PBE predicts that a (110) slab of zinc-blende gallium arsenide (10.2 Å slab) has an average nearest-neighbor distance of 2.482 Å, a slab thickness between the outermost nuclei of 8.628 Å and a minimum interatomic distance of 2.464 Å.
SevenNet-0 (machine-learned potential) gives the (001) surface of MoAl12 [Im-3] (3.8 Å film) a surface energy of 1.05 J/m2.
PET-OMAD-S (machine-learned potential) gives a (0001) slab of alpha-quartz silica [P3121, No. 152] (10.9 Å slab) a surface energy of 2.34 J/m2. In the lab, SiO2 (quartz, P3121) shows a mean surface energy of 0.78 J/m² (powder).
HSE06@PBE predicts that a (100) slab of Pb4S2SeTe [C2/m, No. 12] (14.1 Å slab) has an ionization potential (IP) of 5.68 eV.
PBEsol gives a P_As⁰ center in Al6P5As [P-4m2, No. 115] (cell size N_atoms = 48) an average nearest-neighbor outward relaxation at the defect site of -0.060 Å and a maximum atomic displacement in the host lattice of 0.060 Å.
PBEsol predicts that a (010) slab of InGaAlP3 [Imm2, No. 44] (7.9 Å slab) has an E_vac − E_CBM of 4.24 eV.
MEAM (force field) predicts that the (110) surface of Pt2Mo-type VNi2 [Immm] (6.1 Å film) has a surface energy of 2.00 J/m2.
PBEsol predicts that the (100) surface of InBi [P4/nmm] (14.7 Å film) (remark: doubtful) has a D(E) averaged from about 0.2 eV below to about 0.2 eV above EF of 0.524 states/eV per atom.
PBEsol gives NaLiAsPN4 [I-4, No. 82] a lattice parameter a of 4.939 Å and a lattice parameter c of 7.142 Å.
HSEsol predicts that an atomically thin sheet of Ga2TeSe (remark: doubtful) has an E_vac − E_CBM of 3.77 eV.
MACE-MPA-0 (machine-learned potential) gives HfMoN2 [P-6m2, No. 187] a lowest zone-center optical phonon frequency (negative if imaginary) of 139.4 cm-1.
PET-OMat-S (machine-learned potential) predicts that Ni2Cu3 [Immm, No. 71] has a heat of formation of 0.01 eV atom⁻¹.
PBE gives SrZn2Cu3 [P6/mmm, No. 191] (remark: doubtful: it includes the strain energy of another functional's geometry) a heat of formation of -0.12 eV atom⁻¹.
PBE gives a (11-20) slab of MgZnO2 [P3m1, No. 156] (6.6 Å slab) a surface energy of 1.11 J/m2.
PBEsol gives a neutral K vacancy in KPd2O3 [R-3m] (24-atom cell) (remark: doubtful: the moment doesn't fit the electron count, so bands are partly filled on this k-mesh) a cell spin magnetic moment of 0.500 μB and a largest atomic spin magnetic moment of 0.058 μB.
PBE predicts that the (100) surface of TiNbSi2 [Immm] (5.4 Å film) has an average nearest-neighbor distance of 2.586 Å, a slab thickness between the outermost nuclei of 3.679 Å and a minimum interatomic distance of 2.558 Å.